{"compound": "Pt(111), with a quarter layer of O in fcc hollows (2×2)", "system": "etch step HF(g) → F (on 1 Pt) + H (on 1 O) (HF splitting its H-F bond, starting over Pt and O), lateral cell area of 1.07 nm²", "method": "r2SCAN+rVV10", "remark": "its electronic state is in doubt", "Bader charge of the reacting Pt atom at the transition state [e]": 0.10, "Bader charge of the reacting O atom at the transition state [e]": -0.83, "Bader charge of the reacting F atom at the transition state [e]": -0.71, "Bader charge of the reacting H atom at the transition state [e]": 0.71}